{"compound": "oxygen at the Σ5 (210)[001] symmetric tilt grain boundary in bcc tungsten", "system": "0.90 nm² per solute atom", "method": "DFT (PBEsol)", "remark": "the same calculation in r2SCAN missed its lab check", "segregation energy from an interstitial site in bulk W (negative if bound) (most stable site) [eV]": -3.22}